Computed values

When the (11-20) facet of trigonal AlRh2Ge2 (#164) is calculated with DFT-r2SCAN, the vacuum work function is 4.79 eV.
We ran DFT-r2SCAN on interstitial Li in fluorite-type CoSi2 (Fm-3m) and found that its binding energy Eb of one inserted Li atom is 0.14 eV, its voltage on addition of one Li atom is 0.14 V, its relaxation volume Ω_rel of an interstitial lithium atom is 5.1 Å3 and its Δμ_tot of the cell upon incorporation of a single Li atom is 0.00 μ_B.
We ran r2SCAN+rVV10 on the (010) facet of monoclinic InCdAgS3 (#8) and found that its ionization energy is 6.06 eV.
We ran DFT-r2SCAN on hexagonal Al13La16 (#189) and found that its ΔHf is -0.42 eV/atom.